First-principles data

compound  symmetry  functional  CIE L*  colour parameter a*  CIELAB b*  C* (CIELAB color)
LaNi₂GeP  P4/nmm  r2SCAN meta-GGA  72  -2  5  5
CuPdPtSe4  Imma  r2SCAN meta-GGA  77  -5  2  5
Sc2GaAl  P4/mmm  r2SCAN meta-GGA  81  0.00  3  3
CaPd₂GeSi  P4/nmm  r2SCAN meta-GGA  86  -2  12  13
La₂SnO₂  I4/mmm  r2SCAN meta-GGA  46  25  -24  34
YPd₁₄Bi  P4/mmm  r2SCAN meta-GGA  81  0.00  5  5
Ba2Mg5Zn4  C2/m  r2SCAN meta-GGA  85  0.00  3  3
TlCrBrCl₂  P4/mmm  r²SCAN+U+rVV10  32  -4  -12  12
NdNiSi₂  Cmcm  r2SCAN meta-GGA  75  1  2  3
HfNbPt₄  C2/m  r2SCAN meta-GGA  75  -2  -2  3
VRhIr  Cmcm  r2SCAN meta-GGA  85  0.00  -2  2
YRh₃C  Pm3̄m  r2SCAN meta-GGA  80  -6  2  6
HfZr4C5  I4/mmm  r2SCAN meta-GGA  72  1  5  5
ErPt₂Si₂  I4/mmm  r2SCAN meta-GGA  76  -1  6  6
Sr2Pd4In3Ga  P-4m2  r2SCAN meta-GGA  87  -3  15  15
Pt₉GaSn₂  P4/mmm  r2SCAN meta-GGA  84  -2  2  3